Calculated properties

Crystal, Case, Method, Remark, Isotropic ¹¹B hyperfine coupling constant [MHz], A_dip(¹¹B) (A∥ = A_iso + 2A_dip) [MHz]
c-BN, "boron-site nickel (NiB), charge +1, spin 1, about Cs symmetry, nucleus: B with 4 N at 1.55 to 1.57 Å, 2.58 Å from the atom with the most spin", r2SCAN on HSE06 geometries, in a test radical the isotropic part was over 25% off the all-electron value, -4.48, 1.08